Simulation summary

Task: estimate the r2SCAN result for cubic Nb6RuAu [Pm-3, No. 200].
Answer: interband ε2 (0.5 eV) 134, interband ε2 (0.75 eV) 73, interband ε2 (1 eV) 64, interband ε2 (1.25 eV) 62, interband ε2 (1.5 eV) 53 and interband ε2 (2 eV) 36

Task: estimate the r2SCAN+rVV10 shifted to the HSE06 gap result for triclinic OsBr5Cl [P-1, No. 2].
Answer: theoretical onset above band gap 0.08 eV, onset of direct absorption at 10 per μm 0.83 eV and efficiency of an ideal solar cell 0.5 μm thick by direct absorption 21.7 %

Q: What does r2SCAN give for tetragonal Mo2Pd3 [I4/mmm, No. 139]?
A: The permittivity at 633 nm (ε1) is -12 and the permittivity at 633 nm (ε2) is 26.

Task: estimate the r2SCAN result for tetragonal TiCd [P4/nmm, No. 129].
Answer: log moment slope with log volume 4.14 and hydrostatic bulk modulus 87.3 GPa

Task: estimate the r2SCAN result for La2NiGa7 [P4mm].
Answer: width of hyperbolic range 0.00 eV and mean interband ε2 from 800 to 2500 nm 53

Task: estimate the HSE06 result for tetragonal Mg4P2O [I4/mmm, No. 139].
Answer: theoretical band gap 2.24 eV

Task: estimate the r2SCAN result for tetragonal RbCu2F4 [I4_1/a, No. 88].
Answer: site moments (Cu) 0.41 μB and site moments (F) 0.05 μB

Q: What does r2SCAN give for tetragonal W2Rh [I4/mmm, No. 139]?
A: The resistivity times mean free path along worst axis is 13.2 ×10⁻¹⁶ Ω m².